DFT results

Within rev-vdW-DF2//r²SCAN+rVV10, the reaction O-H* + O-Hf(NEtMe)3* → (O)2Hf(NEtMe)2* + HNEtMe (later ligand exchange; following O-H* + Hf(NEtMe)4 → O-Hf(NEtMe)3* + HNEtMe; the grafted Hf is bonded to two O of the surface) on non-crystalline InGaZnO4 with 6.9 surface OH per nm² (1.16 nm² supercell) (remark: not checked against measurements; may be largely strain; one patch of a glass that a learned potential made; other bonds change too) is found to have a reaction energy (to the separated products) of 2.19 eV and a desorption energy of the gaseous product of 2.14 eV. Within r²SCAN+rVV10, the band of the symmetric Si-Cl stretch of Cl bonded to Si (mixed with the torsion of OH bonded to Si; skeletal bend at Si bonded to two Cl and two O; one mode per cell) at the reacting site after the step O-H* + O-SiCl3* → (O)2SiCl2* + HCl (earlier: SiCl4 binds at O-H and loses Cl as HCl) on amorphous SiO2 surface carrying 4.1 × 10¹⁴ OH/cm² (1.5 nm² surface cell) (remark: such values missed their lab check in r2SCAN+rVV10; one small patch, and a learned potential made the glass; the product may have lower forms; less sure, as it couples to atoms that were held) is found to have a harmonic wavenumber of 535 cm-1.